Simulation summary

r2SCAN+rVV10 predicts that the reaction O-Mn(EtCp)* + HCOOH → O-Mn(O2CH)* + EtCpH (co-reactant's ligand exchange; following O-H* + Mn(EtCp)2 → O-Mn(EtCp)* + EtCpH; the grafted Mn is bonded to one O and one OH of the surface) on hydroxylated (101) surface of α-cristobalite SiO₂, 4.9 OH nm⁻², all single silanols (1.63 nm² surface cell) has a ZPE(TS) − ZPE(adsorbed state) of -0.10 eV, a ΔZPE of the transition state relative to the separated reactants of -0.10 eV, a ΔZPE_ads before reaction of 0.00 eV and a ΔE_ZPE of the overall reaction, from separated reactants to separated products of 0.02 eV.